First-principles data

Zr₄CoNiP₂ [Pm, No. 6] was studied in DFT-r2SCAN, where its Ni–P nearest-neighbor distance equals 2.30 Å, its Co–P nearest-neighbor distance equals 2.34 Å, its Zr–Co nearest-neighbor distance equals 2.62 Å and its Zr–Ni nearest-neighbor distance equals 2.68 Å.
Within DFT-r2SCAN, MgCrPd₁₄ [P4/mmm, No. 123] is found to have a Cr–Pd nearest-neighbor distance of 2.74 Å, a Pd–Pd nearest-neighbor distance of 2.74 Å and a Mg–Pd nearest-neighbor distance of 2.75 Å.
Within r2SCAN+U, CrTa₂O₅N [P2₁, No. 4] is found to have a Ta–N nearest-neighbor distance of 1.90 Å, a Ta–O nearest-neighbor distance of 1.90 Å and a Cr–N nearest-neighbor distance of 1.99 Å.
Within DFT-r2SCAN, CuPdSbSe₃ [P2₁2₁2₁, No. 19] is found to have a Cu–Se nearest-neighbor distance of 2.38 Å, a Pd–Se nearest-neighbor distance of 2.44 Å and a Sb–Se nearest-neighbor distance of 2.65 Å.
Within DFT-r2SCAN, Y₃Ga₃Ge [Imm2, No. 44] is found to have a Ga–Ge nearest-neighbor distance of 2.43 Å, a Ga–Ga nearest-neighbor distance of 2.47 Å, an Y–Ga nearest-neighbor distance of 3.00 Å and an Y–Ge nearest-neighbor distance of 3.03 Å.
Sr₃PtAg₃ [C2/m, No. 12] was studied in DFT-r2SCAN, where its Ag–Ag nearest-neighbor distance equals 2.68 Å, its Pt–Ag nearest-neighbor distance equals 2.71 Å, its Sr–Pt nearest-neighbor distance equals 3.13 Å and its Sr–Ag nearest-neighbor distance equals 3.19 Å.
Within r2SCAN+U, LiCu₂MnCl₆ [C2/c, No. 15] is found to have a Cu–Cl nearest-neighbor distance of 2.24 Å, a Mn–Cl nearest-neighbor distance of 2.50 Å and a Li–Cl nearest-neighbor distance of 2.52 Å.
Within r2SCAN+rVV10, C28H10F10 [P-1] is found to have a C–H nearest-neighbor distance of 1.08 Å, a C–C nearest-neighbor distance of 1.21 Å and a C–F nearest-neighbor distance of 1.33 Å.
Within DFT-r2SCAN, CuPd₅Se₈ [F4̄3m, No. 216] is found to have a Cu–Se nearest-neighbor distance of 2.41 Å and a Pd–Se nearest-neighbor distance of 2.47 Å.
V3Ni7 [C2/m] was studied in DFT-r2SCAN, where its Ni–Ni nearest-neighbor distance equals 2.45 Å and its V–Ni nearest-neighbor distance equals 2.47 Å.
Within DFT-r2SCAN, BaRuGa₂Al [P4/mmm, No. 123] is found to have a Ru–Al nearest-neighbor distance of 2.40 Å, a Ru–Ga nearest-neighbor distance of 2.42 Å and a Ba–Ga nearest-neighbor distance of 3.41 Å.
La8SbP3Te4 [R-3m] was studied in r2SCAN+rVV10, where its La–P nearest-neighbor distance equals 3.01 Å, its La–Sb nearest-neighbor distance equals 3.14 Å and its La–Te nearest-neighbor distance equals 3.20 Å.
Hf₂AlGe [P2₁/m, No. 11] was studied in DFT-r2SCAN, where its Al–Ge nearest-neighbor distance equals 2.52 Å, its Hf–Al nearest-neighbor distance equals 2.76 Å and its Hf–Ge nearest-neighbor distance equals 2.76 Å.
Within DFT-r2SCAN, LaCuOS [P4/nmm, No. 129] is found to have a La–O nearest-neighbor distance of 2.36 Å and a Cu–S nearest-neighbor distance of 2.40 Å.
AcAlH₆ [R3̄m, No. 166] was studied in DFT-r2SCAN, where its Al–H nearest-neighbor distance equals 1.73 Å and its Ac–H nearest-neighbor distance equals 2.53 Å.
Within r2SCAN+rVV10, K₂Hg₂Bi [Immm, No. 71] is found to have a Hg–Hg nearest-neighbor distance of 3.04 Å, a Hg–Bi nearest-neighbor distance of 3.16 Å and a K–Hg nearest-neighbor distance of 3.44 Å.